Calculated properties

| crystal | case | functional | remark | reaction energy without zero-point or thermal corrections [eV] | ΔG_rxn (200 °C, each gas at 1 bar) [eV] | ΔG_rxn (300 °C, each gas at 1 bar) [eV] | ΔG_rxn (400 °C, each gas at 1 bar) [eV] |
|---|---|---|---|---|---|---|---|
| reaction 2 Ni(CH2CHCH2)Cp(g) + 4 SiHCl3(g) → Ni2Si(s) + 3 SiCl4(g) + 2 CpH(g) + 2 CH3CHCH2(g) | - | r2SCAN+rVV10//rev-vdW-DF2 | this method missed its lab check, putting depositions too far uphill | -3.57 | -3.94 | -4.07 | -4.19 |
| the reaction CoH(PF3)4(g) + 3 SiH2Cl2(g) → CoSi(s) + 2 SiHCl3(g) + 4 PF3(g) + 5/2 H2(g) | - | r2SCAN+rVV10//rev-vdW-DF2 | this method missed its lab check, putting depositions too far uphill | 1.56 | -1.75 | -2.36 | -2.97 |
| the reaction 3/4 Mo3Si(s) + MoI4(g) → 1/4 Mo5Si3(s) + 2 MoI2(s) | - | optB88-vdW//rev-vdW-DF2 | this method missed its lab check, putting depositions too far uphill | -2.72 | -1.53 | -1.30 | -1.07 |
| RhF6(g) + 3/2 SiH4(g) → Rh(s) + 3/2 SiF4(g) + 3 H2(g) | - | rev-vdW-DF2 | this method missed its lab check, putting depositions too far uphill | -15.02 | -16.08 | -16.29 | -16.51 |
| reaction Mo(N(CH3)2)4(g) + 20/3 O3(g) → Mo(s) + 8 CO2(g) + 12 H2(g) + 4 NO(g) | - | rev-vdW-DF2 | this method missed its lab check, putting depositions too far uphill | -33.74 | -45.89 | -47.97 | -50.06 |
| reaction 1.321 TaSi2(s) + TaCl5(g) → 0.4643 Ta5Si3(s) + 5/4 SiCl4(g) | - | r2SCAN+rVV10//rev-vdW-DF2 | this method missed its lab check, putting depositions too far uphill | -0.38 | -0.45 | -0.47 | -0.48 |
| the reaction RuF5(g) + 5/2 H2(g) → Ru(s) + 5 HF(g) | - | optB88-vdW//rev-vdW-DF2 | this method missed its lab check, putting depositions too far uphill | -4.01 | -4.68 | -4.89 | -5.09 |
| the reaction Rh(cod)Cp(g) → Rh(s) + 35/4 C(s) + 17/4 CH4(g) | cod: 1,5-cyclooctadiene | RPBE//rev-vdW-DF2 | this method missed its lab check, putting depositions too far uphill | -4.63 | -6.91 | -7.34 | -7.74 |